Simulation summary

With r2SCAN+rVV10, we obtain for Th2MnN2 in I4/mmm a magnetic moment per atom of 0.00 Bohr magnetons per atom.
Calculations on Cu3CaS4 in P-3m1 with DFT-r2SCAN yield a magnetic moment per atom of 0.01 Bohr magnetons per atom.
With r2SCAN+rVV10, we obtain for CuHgPS4 in Pna21 a magnetic moment per atom of 0.00 Bohr magnetons per atom.
With r2SCAN+rVV10, we obtain for CuLa2CsSe4 in Cmcm a magnetic moment per atom of 0.00 Bohr magnetons per atom.
Calculations on Fe2BaO4 in P2_1 with r2SCAN+U yield a magnetic moment per atom of 0.00 Bohr magnetons per atom.
Calculations on U2Ni6O11 in I4/mmm with r2SCAN+U yield a magnetic moment per atom of 0.00 Bohr magnetons per atom.
With DFT-r2SCAN, we obtain for LaScF6 in C2 a magnetic moment per atom of 0.00 Bohr magnetons per atom.
Calculations on BeIr4Zr in P4/mmm with DFT-r2SCAN yield a magnetic moment per atom of 0.00 Bohr magnetons per atom.
With DFT-r2SCAN, we obtain for PbYb2Cl6 in P21/m a magnetic moment per atom of 0.00 Bohr magnetons per atom.
With DFT-r2SCAN, we obtain for Sc2BiGdO6 in P2_1/m (remark: the magnetic order is undecided) a magnetic moment per atom of 0.00 Bohr magnetons per atom.
Calculations on Co2P in P4/nmm with r2SCAN+rVV10 yield a magnetic moment per atom of 0.00 Bohr magnetons per atom.
Calculations on RbOH in P4/nmm with DFT-r2SCAN yield a magnetic moment per atom of 0.00 Bohr magnetons per atom.
With DFT-r2SCAN, we obtain for SnAlInCl6 in Pna2_1 a magnetic moment per atom of 0.00 Bohr magnetons per atom.
With r2SCAN+U, we obtain for double perovskite RuNiNd2O6 (remark: 4f moments left out) a magnetic moment per atom of 0.00 Bohr magnetons per atom.
Calculations on Th3Pd2Ga5Al4 in Immm with DFT-r2SCAN yield a magnetic moment per atom of 0.00 Bohr magnetons per atom.
Calculations on PdAgCsCl6 in F-43m with HSEsol yield a magnetic moment per atom of 0.00 Bohr magnetons per atom.
With DFT-PBE, we obtain for LuNi2Ge2 in I4/mmm a magnetic moment per atom of 0.00 Bohr magnetons per atom.
With r2SCAN+D4, we obtain for AlOF in R3m a magnetic moment per atom of 0.00 Bohr magnetons per atom.
With DFT-r2SCAN, we obtain for Lu3Pt4Si4 in Immm a magnetic moment per atom of 0.00 Bohr magnetons per atom.
Calculations on CdSi4P4Cl2 in P312 with r2SCAN+rVV10 yield a magnetic moment per atom of 0.00 Bohr magnetons per atom.
Calculations on Gd3Au3Bi4 in I-43d with DFT-r2SCAN yield a magnetic moment per atom of 0.00 Bohr magnetons per atom.
With r2SCAN+rVV10, we obtain for MnLa2C6Sb in R3m a magnetic moment per atom of 0.00 Bohr magnetons per atom.
Calculations on ilmenite-type SnMnO3 with DFT-r2SCAN yield a magnetic moment per atom of 0.00 Bohr magnetons per atom.
With r2SCAN0, we obtain for Be3MgKF9 in R3 a magnetic moment per atom of 0.00 Bohr magnetons per atom.